Simulation summary

DFT-r2SCAN run on 3C-SiC (F-43m), Mn-for-Si substitution (Mn_Si), spin-polarized, total moment 4 μB at charge state -1 and 5 μB at charge state -2 (remark: one charge would lose its carrier to a band; such energies were too low in their lab check) finished: vertical emission energy if radiative (hole capture at charge -2) = 1.68 eV